First-principles data

compound  symmetry  functional  high-frequency dielectric constant  lattice contribution to the permittivity ε$_{latt}$  optical refractive index  Δn  below-bandgap Fresnel reflectance  clamped-ion polarisability [Å³ per formula unit]  measured
barium tungsten oxide-II  -  r²SCAN  3.98  12.4  1.99  0.090  0.110  10.6  BaWO4 (tetragonal, I41/a): refractive index = 1.84 (at 1064 nm)
Sn$_2$NiF$_6$  C2/c, No. 15  r²SCAN+U and HSE06  2.96  8.61  1.72  0.051  0.070  13.6  -